First-principles data

Q: What does PBE give for NiCu in C2/m, no. 12?
A: The volume is 11 Å³/atom.

Task: estimate the r2SCAN result for Ca2TiZrO6 in P4/mmm, no. 123.
Answer: volume 13 Å³/atom

Task: estimate the r2SCAN result for Zr5CuSn3 in P63/mcm (+3% uniaxial strain along [0001]).
Answer: volume 22 Å³/atom

Q: What does MACE-MPA-0 (machine-learned potential) give for Ni3Pd in Fm-3m, no. 225 (at 8 GPa)?
A: The volume is 12 Å³/atom.